Lu2In2S [R-3m] by SevenNet-l3i5 (machine-learned potential) → volume 24.3 Å³/atom
argutite (germanium dioxide) by DFT-LDA → energy relative to the Pa-3 structure -196.2 meV/atom
GaIn₅Rh₄Ru₂ [#107], +3% uniaxial strain along [110] by HSE06 hybrid DFT → density of states within about 0.4 eV of the Fermi level 0.235 states/eV per atom, energy relative to the unstrained cell 7.397 meV/atom, uniaxial stress, positive in tension 5.001 GPa
Hf2WSi6 [C222] by r2SCAN meta-GGA → electron-phonon coupling constant λ 0.267, electrons' mean free path at 300 K 14.59 nm
InCo₂Hf [#71] by DFT-LDA → net moment 0.23 μB/atom
WTiN [#157] by DFT (PBEsol) (remark: without LO-TO splitting) → top optical phonon 656 cm-1
ordered Cs₀.₇₅K₀.₂₅H [#65] by r2SCAN+D3(BJ) → volume 29.3 Å³/atom
Ag₂SrBaS₂Se [#8] by HSE06 hybrid DFT → calculated band gap 1.91 eV
Pb₄ZrHf₃Y₄ [#12] by PET-OMat-S (machine-learned potential) → energy of formation -0.33 eV/atom
Ni₂YMgP₂ [#164] by DFT (PBEsol) → density of states within about 0.2 eV of the Fermi level 0.424 states/eV per atom, shear modulus (Hill average) 51.07 GPa, Young's modulus (Hill average) 132.1 GPa, elastic constant C11 257.0 GPa, elastic constant C12 117.1 GPa, elastic constant C13 70.43 GPa
magnesium orthogermanate [#70] by WC (remark: doubtful: it includes the strain energy of another functional's geometry) → energy of formation -2.27 eV/atom
Cs2MgC2O6 [R-3m] by GW (G0W0@PBEsol) → calculated smallest direct gap 5.354 eV
TiAg₂MgS₄ [#121] by DFT (PBEsol) → hole mass (harmonic mean over directions) 2.323 m_e, shear modulus (Hill average) 12.02 GPa, Young's modulus (Hill average) 33.98 GPa, elastic constant C11 80.38 GPa, elastic constant C12 62.49 GPa
SnNb₂Se₆ [#164] by mTASK → density of states within about 0.2 eV of the Fermi level 0.464 states/eV per atom
CuPdLa₂ [#123] by MACE-MPA-0 (machine-learned potential) (remark: without LO-TO splitting) → top optical phonon 90 cm-1
In₃Ir₂ [#164] by r2SCAN+SOC → volume 19.5 Å³/atom
L10 FeNi, +2.4% shear strain between [001] and [100] by PBEsol+DMFT → largest lasting moment of a d shell in the paramagnet 2.240 μB, largest instantaneous moment of a d shell 2.587 μB
NbTi₃N₄ [#139] by DFT (PBEsol) → volume 9.6 Å³/atom
Ge₂Si₃C₃ [#156], +1.5% shear strain between [11-20] and [1-100] by DFT (PBEsol) (remark: without LO-TO splitting) → top optical phonon 800 cm-1
Sn₂ZrS₄Se₂ [#156], at 3 GPa by OFR2 → calculated smallest direct gap 1.233 eV
MoPdNi2Ge2 [P4mm] by HSE06 hybrid DFT → volume 13.4 Å³/atom
CuScCl4 [I-4] by vdW-DF3-opt2 → mean electron mass 2.16 m_e
RhYTe [#216] by DFT (PBEsol) → energy of formation -1.12 eV/atom
Sr3ZrAl2O9 [P-3m1] by optB88-vdW → density of states within about 0.4 eV of the Fermi level 0.560 states/eV per atom